Calculated properties

| Formula | Method | Remark | Result |
|---|---|---|---|
| NdAlO$_3$(11$\bar{2}$0) on an InP(110) substrate | r2SCAN+rVV10 | - | work of separation W$_{sep}$ 0.870 J/m2; shortest interatomic distance across the interface 2.17 Å; interfacial dipole shift -0.145 eV |
| bilayer with HgI$_2$ on top of PbBi$_2$Te$_4$ | r2SCAN+rVV10 with HSE06 band edges | this method failed a lab check: barrier for holes | barrier height for holes going from PbBi$_2$Te$_4$ to HgI$_2$ 0.878 eV |
| CdAs$_2$(100)/AlF$_3$(0001) interface | r2SCAN+rVV10 with HSE06 band edges | - | barrier height for holes going from CdAs$_2$ to AlF$_3$ 6.82 eV; barrier height for electrons going from AlF$_3$ to CdAs$_2$ -3.02 eV |
| Sb$_2$Te$_2$Se(0001) on a GaAs(110) substrate, lattice match 3 | r2SCAN+rVV10 | - | work of separation W$_{sep}$ 0.233 J/m2; shortest interatomic distance across the interface 3.55 Å; interfacial dipole shift -0.0148 eV |
| PtSe$_2$(0001) on a CaZnF$_4$(112) substrate | r2SCAN+rVV10 | this method failed a lab check: work of separation | work of separation W$_{sep}$ 0.412 J/m2 |
| R-3c AlF3(11-20) on P3221 SiO2(10-11), fit 4 | r2SCAN+rVV10 with HSE06 band edges | - | barrier height for holes going from AlF$_3$ to SiO$_2$ -2.93 eV; barrier height for electrons going from SiO$_2$ to AlF$_3$ -0.0478 eV |
| P-4m2 InGaAs2(100) [zincblende (110)] on P213 FeSi(100) | r2SCAN+rVV10 | - | work of separation W$_{sep}$ 1.85 J/m2; shortest interatomic distance across the interface 2.28 Å; interfacial dipole shift -0.251 eV |
| MgCN$_2$(01$\bar{1}$2)/SrCaSn(001) interface, lattice match 3 | r2SCAN+rVV10 with HSE06 band edges | - | barrier height for holes going from MgCN$_2$ to SrCaSn -3.49 eV; barrier height for electrons going from SrCaSn to MgCN$_2$ 0.920 eV |
| CaCO$_3$(10$\bar{1}$4) on a CdP$_2$(100) substrate | r2SCAN+rVV10 | - | work of separation W$_{sep}$ 0.601 J/m2; shortest interatomic distance across the interface 2.31 Å; interfacial dipole shift -0.437 eV |
| NiSe (2L) | r2SCAN+rVV10 | - | interfacial normal stiffness 106 GPa/nm; interlayer shear force constant per unit area 22.6 GPa/nm; vdW gap between facing atomic planes 2.83 Å |
| Ru(0001)/ThO$_2$(110) (fluorite type) | r2SCAN+rVV10 | - | separation between the metal and substrate slabs 2.50 Å |
| Cu(111) on a TaNi$_2$(110) substrate | r2SCAN+rVV10 | - | work of separation W$_{sep}$ 4.18 J/m2; shortest interatomic distance across the interface 2.56 Å; work function difference (Cu minus TaNi$_2$) -0.0754 eV |
| Ag(100) on an InPO$_4$(011) substrate | r2SCAN+rVV10 | - | shortest interatomic distance across the interface 2.27 Å; interfacial dipole shift -1.53 eV |
| Zr(0001) on a SrAg$_5$(0001) substrate | r2SCAN+rVV10 | - | work of separation W$_{sep}$ 2.85 J/m2; shortest interatomic distance across the interface 2.91 Å; work function difference (Zr minus SrAg$_5$) 0.185 eV |
| Sr$_2$Si(001) on an AsS$_2$(100) substrate | r2SCAN+rVV10 | - | work of separation W$_{sep}$ 1.83 J/m2; shortest interatomic distance across the interface 2.17 Å; interfacial dipole shift -2.18 eV |
| LaRu$_2$(110) on a SiGe(110) substrate | r2SCAN+rVV10 | - | shortest interatomic distance across the interface 2.35 Å; interfacial dipole shift -1.78 eV |
| AlGaAs$_2$(112) [zincblende (110)]/WS$_2$(0001) interface | r2SCAN+rVV10 with HSE06 band edges | - | barrier height for holes going from AlGaAs$_2$ to WS$_2$ 0.0272 eV; barrier height for electrons going from WS$_2$ to AlGaAs$_2$ 0.273 eV |
| Al(111)/BaCu$_2$Se$_2$(001) interface | r2SCAN+rVV10 with HSE06 band edges | this method failed a lab check: a barrier's change between two metals on one substrate | n-type barrier height 1.05 eV; p-type barrier height 0.639 eV |
| Mg$_2$Ge(111) on a BaO(100) substrate | r2SCAN+rVV10 | - | work of separation W$_{sep}$ 0.991 J/m2; shortest interatomic distance across the interface 1.99 Å; interfacial dipole shift 2.30 eV |
| bilayer with WTe$_2$ on top of Mo$_{0.75}$W$_{0.25}$Te$_2$ | r2SCAN+rVV10 with HSE06 band edges | - | barrier height for electrons going from Mo$_{0.75}$W$_{0.25}$Te$_2$ to WTe$_2$ 0.0662 eV |
| NaBr(100)/LaP(100) interface | r2SCAN+rVV10 with HSE06 band edges | - | barrier height for holes going from NaBr to LaP -3.26 eV; barrier height for electrons going from LaP to NaBr 2.00 eV |
| In$_2$AsP(001) contacted by TaSi$_2$ | r²SCAN | - | γ$_{int}$ 1.44 J/m2 |
| NbSi$_2$(10$\bar{1}$0) on an AgCuS(010) substrate | r2SCAN+rVV10 | this method failed a lab check: work of separation | work of separation W$_{sep}$ 1.99 J/m2 |
| Pm-3m FeCo(110) on Ia-3 AgSbF6(110) | r2SCAN+rVV10 | this method failed a lab check: work of separation | work of separation W$_{sep}$ 1.31 J/m2 |
| IrSi(011) on a hexagonal CdSe(10$\bar{1}$0) substrate | r2SCAN+rVV10 | this method failed a lab check: work of separation | work of separation W$_{sep}$ 1.04 J/m2 |
| Ta$_2$Se(001) on a tetragonal GeO$_2$(100) substrate | r2SCAN+rVV10 | - | shortest interatomic distance across the interface 2.95 Å; interfacial dipole shift -1.97 eV |
| I-42d CuAlS2(101) on Pbca HfO2(011) | r2SCAN+rVV10 with HSE06 band edges | - | barrier height for holes going from CuAlS$_2$ to HfO$_2$ 3.31 eV; barrier height for electrons going from HfO$_2$ to CuAlS$_2$ 0.440 eV |
| BP(110)/Sr$_2$Ta$_2$O$_7$(010) interface | r2SCAN+rVV10 with HSE06 band edges | - | barrier height for holes going from BP to Sr$_2$Ta$_2$O$_7$ 1.07 eV; barrier height for electrons going from Sr$_2$Ta$_2$O$_7$ to BP -1.34 eV |
| ZrC(100) on an Ag$_2$GeO$_3$(001) substrate | r2SCAN+rVV10 | this method failed a lab check: work of separation | work of separation W$_{sep}$ 1.99 J/m2 |
| Ba0.5Sr0.5Sn0.5Ge0.5O3/Ba0.5Sr0.5TiO3 on Ba0.5Sr0.5Sn0.5Ge0.5O3(001) | a dielectric-dependent hybrid with spin–orbit coupling | this method failed a lab check: barrier for electrons | barrier height for electrons going from Ba$_{0.5}$Sr$_{0.5}$Sn$_{0.5}$Ge$_{0.5}$O$_3$ to Ba$_{0.5}$Sr$_{0.5}$TiO$_3$ 1.06 eV |
| YbSi$_2$(11$\bar{2}$1) on a CrB$_4$(100) substrate | r2SCAN+rVV10 | - | work of separation W$_{sep}$ 3.96 J/m2; shortest interatomic distance across the interface 2.16 Å; work function difference (YbSi$_2$ minus CrB$_4$) 0.354 eV |
| tetragonal MoO$_2$(100) on a Ti$_2$AlN(0001) substrate | r2SCAN+rVV10 | - | work of separation W$_{sep}$ 5.07 J/m2; shortest interatomic distance across the interface 1.93 Å; work function difference (MoO$_2$ minus Ti$_2$AlN) 1.48 eV |